At the PBE level, calcium sulphate [I$\bar{4}$2m, tetragonal] shows a calculated band gap of 5.67 eV.
At the r2SCAN+rVV10 level, zinc diiodide [I$\bar{4}$2d, tetragonal] shows a density of 4.90 g/cm³, an energy above competing phases of -167 meV/atom and a cohesive energy of 2.20 eV/atom. In the lab, ZnI2 (I41/acd) shows a density of 4.7 g/cm³ and a cohesive energy of 132 kcal/mol.
According to spin-polarised G0W0 from HSE06 (with PBEsol+U's spin-orbit coupling added), cobalt fluoride [Pa$\bar{3}$, cubic] (start: HSE06) has a band gap by G0W0 from HSE06 with spin-orbit coupling of 7.32 eV, a splitting of the conduction edge between the spins by G0W0 from HSE06 with spin-orbit coupling of 0.00 eV and a margin from the conduction edge up to the lowest empty d level by G0W0 from HSE06 with spin-orbit coupling of 0.00 eV.
At the r2SCAN+rVV10 level, I$_6$PbPt$_2$ [P$\bar{1}$, triclinic] shows a magnetic moment of 0.00 μB/atom.